{"compound": "AgCuAs2Se2", "space_group": "Pmn2_1, orthorhombic", "method": "PET-OMat-S (machine-learned potential)", "lowest optical phonon at the zone centre (negative if imaginary) [cm⁻¹]": 15.93}
{"compound": "AgNiAl2", "space_group": "P-6m2, hexagonal", "method": "AM05", "mean Fermi velocity [10⁵ m/s]": 7.091}
{"compound": "Si2P2O", "space_group": "I4/mmm, tetragonal", "method": "DFT-PBE", "density [g/cm³]": 2.298, "mean distance to the nearest neighbour [Å]": 1.928, "lattice constant a [Å]": 4.408, "lattice constant c [Å]": 9.975, "mean distance from the P site to its 4 nearest neighbours [Å]": 2.365}
{"compound": "Ba3ZrTi2O9", "space_group": "P4mm, tetragonal", "system": "uniaxial strain ε = -1.2% along [100]", "method": "rigid-ion Morse (force field)", "volume [Å³/atom]": 13.5}
{"compound": "SnGeSe2", "space_group": "R-3m", "system": "-1.5% biaxial strain in the (11-20) plane", "method": "PET-OMat-S (machine-learned potential)", "energy relative to the unstrained cell [meV/atom]": 3.229, "mean in-plane stress, positive in tension [GPa]": -1.403}
{"compound": "Hf5Co4Ni", "space_group": "P4/mmm, tetragonal", "system": "+2% (001) biaxial strain", "method": "DFT-PBEsol", "remark": "doubtful", "energy relative to the unstrained cell [meV/atom]": 10.07}
{"compound": "ordered FeS0.5Se0.5", "space_group": "P4mm, tetragonal", "method": "DFT-PBE", "remark": "doubtful", "density of states within about 0.2 eV of the Fermi level [states/eV per atom]": 0.626, "mean Fermi velocity [10⁵ m/s]": 2.757}
{"compound": "ordered In0.25Ga0.5Al0.25Sb", "space_group": "Pmm2, orthorhombic", "method": "DFT-r2SCAN", "lowest optical phonon at the zone centre (negative if imaginary) [cm⁻¹]": 43.27}